DFT results

| crystal | space group | system | functional | formation energy [eV] |
|---|---|---|---|---|
| Ti5VAu2 | P-4m2, tetragonal | neutral Au monovacancy (v_Au), vs. pure elements, 32 atoms/cell | GGA-PBEsol | 4.5 |